compound  space group  case  functional  remark  isotropic hyperfine parameter a for ²⁷Al [MHz]  b(²⁷Al) = (A_∥ − A_iso)/2 [MHz]
alpha-Al₂O₃  R3̄c, No. 167  C–C complex (CO–CO), charge +1, spin 1/2, about C1 symmetry, nucleus: Al with 3 O at 1.74 to 1.80 Å and 2 C at 2.02 to 2.06 Å, 2.02 Å from the atom with the most spin  PBEsol on HSE06 geometries  the isotropic part lacks core polarization  15.1  2.41
w-AlN  -  C–Hf complex (CN–HfAl), charge -1, spin 1/2, about Cs symmetry, nucleus: Al with 1 C at 1.90 Å and 3 N at 1.90 to 1.91 Å, 3.22 Å from the atom with the most spin  HSE06 hybrid DFT  the isotropic part lacks core polarization  28.1  0.87